Computed values

formula  symmetry  theory  result
tetragonal Pt₁₂Si₅  I4/m, tetragonal  DFT (r2SCAN)  Pt 5d orbital occupancy per atom 9.0; mean energy of the filled platinum 5d states measured from the Fermi level -3.85 eV; Si 3p orbital occupancy per atom 2.8; mean energy of the filled silicon 3p states measured from the Fermi level -5.53 eV
Pt2Bi2Te  P21/m  r2SCAN+rVV10  Pt 5d orbital occupancy per atom 9.0; mean energy of the filled platinum 5d states measured from the Fermi level -3.36 eV; Bi 6s orbital occupancy per atom 1.9; mean energy of the filled bismuth 6s states measured from the Fermi level -10.88 eV; Bi 6p orbital occupancy per atom 3.0; mean energy of the filled bismuth 6p states measured from the Fermi level -3.30 eV
CrSbS2  R-3m  DFT (r2SCAN)  S 3p orbital occupancy per atom 4.7; mean energy of the filled sulfur 3p states measured from the Fermi level -3.81 eV
Mg6Co2In  Immm  DFT (r2SCAN)  Co 3d orbital occupancy per atom 8.1; mean energy of the filled cobalt 3d states measured from the Fermi level -1.94 eV; In 5s orbital occupancy per atom 1.7; mean energy of the filled indium 5s states measured from the Fermi level -5.96 eV; In 5p orbital occupancy per atom 3.7; mean energy of the filled indium 5p states measured from the Fermi level -2.64 eV